Computed values

At the r²SCAN level, Ge2 Hf1 Rh1 (space group Pbam, no. 55) shows a volume-specific absorption cross-section σ_abs/V of a small sphere in H₂O (400–700 nm) of 12 μm²/μm³ and a volume-specific absorption cross-section σ_abs/V of a small sphere in H₂O (700–1350 nm) of 5.7 μm²/μm³.
According to r²SCAN, Al3 In1 La2 Pd4 (space group P-4m2, no. 115) has a Re εr at 633 nm wavelength of -9.9 and an imaginary part of the dielectric function at 633 nm of 11.
At the r²SCAN level, Ga2 Rh3 Ta1 (space group P4/mmm, no. 123) shows a plasma energy of 5.17 eV, a Fermi velocity vF (rms) of 6.92 ×10⁵ m/s, a ρλ of 13.2 ×10⁻¹⁶ Ω m², a minimum plasma energy ħω_p of 4.76 eV, a largest principal plasma frequency of 5.36 eV and a ρλ product along the best axis of 11.7 ×10⁻¹⁶ Ω m².
According to r²SCAN, Al1 Cu2 Ga1 Se4 (space group I-4, no. 82) has a shear modulus of elasticity of 31.9 GPa, a Young's modulus of 83.1 GPa, a Poisson's coefficient ν of 0.30, a ρ of 5.16 g cm⁻³, a bulk modulus of 70.9 GPa and a Ranganathan–Ostoja-Starzewski anisotropy index of 0.78.
According to r²SCAN, zavaritskite (bismuth oxide fluoride) (space group P4/nmm, no. 129) has an energy separation ΔE to the next valence band of 0.79 eV.
At the r²SCAN level, Ce4 N2 S3 (space group C2/m, no. 12) shows a plasma energy of 0.81 eV, a Fermi velocity vF (rms) of 0.92 ×10⁵ m/s, a ρλ of 109 ×10⁻¹⁶ Ω m², a minimum plasma energy ħω_p of 0.49 eV, a largest principal plasma frequency of 1.10 eV and a ρλ product along the best axis of 72.9 ×10⁻¹⁶ Ω m².
At the r²SCAN level, Au5 Sr6 (space group Immm, no. 71) shows a volume-specific absorption cross-section σ_abs/V of a small sphere in H₂O (400–700 nm) of 45 μm²/μm³ and a volume-specific absorption cross-section σ_abs/V of a small sphere in H₂O (700–1350 nm) of 6.7 μm²/μm³.
At the r²SCAN level, Ag2 Zn3 Zr1 (space group P4/mmm, no. 123) shows an average Bader charge of Zr of 1.03 e, an average Bader charge of Ag of -0.32 e and an average Bader charge of Zn of -0.13 e.
At the r²SCAN+rVV10 level, C12H11ClN4O2Pd (space group C2/m) shows a number of 4d electrons per palladium atom in filled states of 8.7, a palladium 4d band centre (filled states only, valence band top at zero) of -2.65 eV, a number of 2p electrons per carbon atom in filled states of 2.5, a carbon 2p band centre (filled states only, valence band top at zero) of -5.67 eV, a number of 2p electrons per oxygen atom in filled states of 4.4 and an oxygen 2p band centre (filled states only, valence band top at zero) of -4.92 eV.
At the r²SCAN level, HfPt6Cu (space group P4/mmm) shows a Re εr at 633 nm wavelength of 8.0 and an imaginary part of the dielectric function at 633 nm of 27.
According to r²SCAN+rVV10, C12H12N2Te2 (space group P-1, no. 2) has a stiffness coefficient c24 of 0.4 GPa, a stiffness coefficient c25 of -0.1 GPa, a stiffness coefficient c26 of 0.6 GPa, a stiffness coefficient c34 of 1.4 GPa, a stiffness coefficient c35 of -0.1 GPa and a stiffness coefficient c36 of -1.5 GPa.
At the r²SCAN level, barium orthoborate (space group C2/m, no. 12) shows a r²SCAN bandgap excluding SOC of 3.51 eV.
At the r²SCAN level, Nb1 O1 Zr3 (space group Pm-3m, no. 221) shows an unscreened plasma energy of the conduction electrons of 4.69 eV, a lowest-energy plasmon of 8.91 eV, a Q_LSP (−ε′/ε″) at 633 nm of 0.21, a solar energy absorption of an opaque layer of 37 %, a VLT (10 nm film) of 22 % and an average interband contribution to Im(ε) in the 800–2500 nm range of 44.
According to HSE06, Al1 In1 O2 (space group R-3m, no. 166) has a calculated Eg of 0.00 eV.
At the r²SCAN level, disodium oxalate (space group P21/c, no. 14) shows an energy separation ΔE to the next valence band of 0.00 eV.
According to r²SCAN, ZrMnSi2 (space group Immm) has a number of 4d electrons per zirconium atom in filled states of 3.3, an occupied Zr 4d band centre relative to EF of -2.62 eV, a number of 3d electrons per manganese atom in filled states of 5.9, an occupied Mn 3d band centre relative to EF of -2.31 eV, a number of 3p electrons per silicon atom in filled states of 2.9 and an occupied Si 3p band centre relative to EF of -3.73 eV.
At the r²SCAN+rVV10 level, C6H10Ba2O12S2 (space group P21/m, no. 11) shows a hole eff. mass (6° from c) of 16 m_e, a hole eff. mass (6° from bc-plane normal) of 22 m_e and a b-axis hole mass mh,b of 46 m_e.
According to r²SCAN, O7 Si2 Sn1 Zr1 (space group C2, no. 5) has a main component Vzz of the EFG tensor at Zr of -7.91 ×10²¹ V/m², an EFG asymmetry (Zr) of 0.48, a magnitude of CQ(Zr) of 33.7 MHz, a Zr NQR frequency ν_NQR (highest line) of 9.71 MHz, a main component Vzz of the EFG tensor at Sn of 14.8 ×10²¹ V/m² and an EFG asymmetry (Sn) of 0.62.
According to r²SCAN, Mg3Ti2VN6 (space group P-1) has a volume of 9.7 Å³/atom.
At the r²SCAN + spin-orbit coupling level, BaSiTe3 (space group P-1) shows a SOC-induced valence-band spin splitting of 0.00 meV, a VB spin-splitting coefficient α of 0.00 eV Å, a conduction band spin-splitting energy of 0.00 meV and a spin-splitting coefficient α for conduction electrons of 0.00 eV Å.
At the r²SCAN+rVV10 level, AgGe2TeSe2 (space group Cmc21) shows a DOS at the Fermi level (SOC included) of 0.33 per eV per atom.
At the r²SCAN level, Mg2NiPt9 (space group P4/mmm) shows a magnetic moment per atom of 0.00 Bohr magnetons per atom.
According to r²SCAN, BaCa2Pt2 (space group I4/mmm) has a dNN(Pt–Pt) of 2.67 Å, a shortest Ca–Pt bond length of 2.97 Å and a shortest Ba–Pt bond length of 3.59 Å.
At the r²SCAN level, P1 Pt2 (space group Cmc21, no. 36) shows a Re εr at 633 nm wavelength of 2.5 and an imaginary part of the dielectric function at 633 nm of 25.
According to r²SCAN+U shifted to the HSE06 gap, Ca1 Cr2 O14 P4 (space group P1, no. 1) has an index of refraction at 589 nm for light polarized 49° from the c-axis of 1.72, a n(589 nm) at 50° from the a axis of 1.74 and a n (λ = 589 nm, E at 26° to b) of 1.75.
According to r²SCAN, Mg15 O16 Zn1 (space group P4/mmm, no. 123) has a stiffness coefficient c11 of 355 GPa, a stiffness coefficient c12 of 50.2 GPa, a stiffness coefficient c13 of 99.8 GPa, a stiffness coefficient c33 of 306 GPa, a stiffness coefficient c44 of 152 GPa and a stiffness coefficient c66 of 102 GPa.
According to r²SCAN shifted to the HSE06 gap + spin-orbit coupling, I1 Li1 O6 Pb2 (space group C2/m, no. 12) has a refractive index n (λ → ∞) of 2.24, an electronic part of the relative permittivity (εel) of 5.00, a real refractive index (589 nm) of 2.31, a static electronic birefringence of 0.012, a birefringence at a wavelength of 589 nm of 0.014 and an Abbe number (νd) of 22.
According to r²SCAN+rVV10, Bi1 Sb1 Sn1 Zn1 (space group R3m, no. 160) has a lightness in the CIE L*a*b* color space of 70, an a* value of 0.00, a CIELAB b* (+ yellow, − blue) of -7 and a C* value in CIELAB color space of 7.
According to r²SCAN, Co1 Cu2 S8 Ti3 (space group R-3m, no. 166) has a number of 3d electrons per copper atom in filled states of 9.6, an occupied Cu 3d band centre relative to EF of -2.61 eV, a number of 3d electrons per cobalt atom in filled states of 7.7, an occupied Co 3d band centre relative to EF of -1.88 eV, a number of 3d electrons per titanium atom in filled states of 2.6 and an occupied Ti 3d band centre relative to EF of -3.46 eV.
At the r²SCAN level, Ag1 Au2 Rh1 Sr8 (space group P2/m, no. 10) shows a D(EF) of 0.59 per eV per atom.
According to r²SCAN+U, Li4 Mn1 O16 P4 V3 (space group Pm, no. 6) has a local magnetic moment on Mn of 4.24 μ_B.
At the r²SCAN+U shifted to the HSE06 gap level, O8 Sn1 V3 (space group P1, no. 1) shows a refractive index n (λ → ∞) of 2.54, an electronic part of the relative permittivity (εel) of 6.43, a real refractive index (589 nm) of 2.88, a static electronic birefringence of 0.251, a birefringence at a wavelength of 589 nm of 0.458 and an optical absorption edge at 1 μm⁻¹ (direct transitions only) of 2.38 eV.